With r2SCAN+rVV10, we obtain for Rb2SrCdBr6 [P21/c] an average volume per atom of 34.5 Å³/atom.
Calculations on NiScF₆ [R3̄] with r2SCAN+U yield a splitting between the top valence band and the next same-spin band of 0.04 eV.